| formula | system | theory | remark | E_mix (reference: GeC and SnC sheets of the same type) [meV/atom] |
|---|---|---|---|---|
| ordered Sn0.5Ge0.5C | sheet | HSE06 hybrid DFT | doubtful: it includes the strain energy of another functional's geometry | 52.71 |